Computed values

Compound & Symmetry & Case & experimental value & Functional & Remark & Work function [eV] \\
\hline
monoclinic HfSeTe & Pm, no. 6 & sheet, 1-layer & - & r2SCAN+D3(BJ) & - & 4.92 \\
CaInF6 & Fm-3m & (001) surface, 17.2 Å film & - & WC & - & 9.65 \\
Ga$_{2}$La$_{2}$Mg & - & (100) film, roughly 8 angstroms thick, using the ordered phase's crystallographic axes & - & hybrid DFT (HSE06) & - & 2.95 \\
hexagonal TiZrGe (10$\bar{1}$0) surface & P$\bar{6}$2m, no. 189 & 18.3-Å-thick slab & - & mBEEF & - & 3.56 \\
orthorhombic gallium (Ga) & Cmcm, no. 63 & (0 1 0) surface, 16.0-Å-thick slab & Ga (orthorhombic, Cmce): work function = 4.2 eV & TM & - & 4.39 \\
rhombohedral Mo$_{2}$V$_{3}$ (11$\bar{2}$0) surface & R$\bar{3}$m, no. 166 & 4.2-Å-thick slab & - & DFT (r2SCAN) & - & 4.54 \\
Ni$_{2}$PtCo$_{3}$ & - & (100) film, roughly 11 angstroms thick, using the ordered phase's crystallographic axes & - & DFT (r2SCAN) & - & 4.44 \\
orthorhombic VAgRb$_{2}$Se$_{4}$ (1 0 0) surface & Fddd, no. 70 & 7.4-Å-thick slab & - & vdW-DF2 & doubtful & 4.36 \\